| compound | case | theory | remark | ETS relative to the gas-phase reactant [eV] |
|---|---|---|---|---|
| N₂H₄* → 2 NH₂* on CH₂CHCH₂-precovered Mo(110) (2.7 CH₂CHCH₂/nm²) | A = 1.12 nm² | optB88-vdW//rev-vdW-DF2 | the same calculation in rev-vdW-DF2 missed its lab check on clean surfaces' barriers; any barrier to entering the layer is left out | -1.04 |
| reaction Ru(acac)2(CO)2* → Ru(acac)2(CO)* + CO* on Ru(0001) precovered with 5.0 H per nm² | 1.59 nm² cell, acac: acetylacetonate | r2SCAN+rVV10//rev-vdW-DF2 | the same calculation in rev-vdW-DF2 missed its lab check on clean surfaces' barriers; the search may have missed a lower arrangement of the layer; any barrier to entering the layer is left out | -3.27 |